{"compound": "the reaction iPr-dad* → CH3CH(CH2)NCHCHNCH(CH3)CH3* + H* on Al-terminated NiAl(100)", "system": "iPr-dad: 1,4-diisopropyl-1,4-diazabutadiene", "method": "harmonic transition-state theory on rev-vdW-DF2", "remark": "this method missed its lab check on barriers", "log10 of the forward rate constant in s⁻¹ (200 °C)": -0.2, "log10 of the forward rate constant in s⁻¹ (300 °C)": 2.1, "log10 of the forward rate constant in s⁻¹ (400 °C)": 3.7, "log10 of the backward rate constant in s⁻¹ (300 °C, per site at unit coverages)": -3.4, "log10 of the reaction probability per collision from the gas (300 °C)": 0.0}
{"compound": "SiH3CH3(a) → CH3(a) + SiH3(a) on Si-terminated CoSi2(111) with 3.6 adsorbed CO per nm²", "system": "lateral cell area: 1.12 nm²", "method": "harmonic transition-state theory on optB88-vdW//rev-vdW-DF2", "remark": "the same calculation in rev-vdW-DF2 missed its lab check on clean surfaces' barriers", "log10 of the forward rate constant in s⁻¹ (200 °C)": -7.3, "log10 of the forward rate constant in s⁻¹ (300 °C)": -4.0, "log10 of the forward rate constant in s⁻¹ (400 °C)": -1.8, "log10 of the backward rate constant in s⁻¹ (300 °C, per site at unit coverages)": -5.7, "log10 of the reaction probability per collision from the gas (300 °C, if the layer doesn't block it)": -15.5}
{"compound": "step H2* + I* → HI* + H* on Al/Sc-terminated Al3Sc(111) at a pre-existing I coverage of 6.0 per nm²", "system": "lateral cell area: 1.16 nm²", "method": "harmonic transition-state theory on rev-vdW-DF2", "remark": "this method missed its lab check on clean surfaces' barriers; the barrier may be too high, as the path starts above the reactants' lowest state", "log10 of the forward rate constant in s⁻¹ (200 °C, per site at unit coverages)": -1.6, "log10 of the forward rate constant in s⁻¹ (300 °C, per site at unit coverages)": 0.3, "log10 of the forward rate constant in s⁻¹ (400 °C, per site at unit coverages)": 1.6, "log10 of the backward rate constant in s⁻¹ (300 °C, per site at unit coverages)": 8.4}
{"compound": "Hf(NH)I4(ad) → Hf(HI)NI3(ad) on HfN(100) (Hf/N-terminated)", "method": "harmonic transition-state theory on rev-vdW-DF2", "remark": "this method missed its lab check on barriers; the path's real top is probably higher; only an estimate, as no saddle converged", "log10 of the forward rate constant in s⁻¹ (200 °C)": -7.2, "log10 of the forward rate constant in s⁻¹ (300 °C)": -3.6, "log10 of the forward rate constant in s⁻¹ (400 °C)": -1.0, "log10 of the backward rate constant in s⁻¹ (300 °C)": 12.5}